DFT results

Calculations on BeTe (P4₂/mnm) with rSCAN (remark: doubtful: it includes the strain energy of another functional's geometry) yield a formation enthalpy of -0.4 eV atom⁻¹.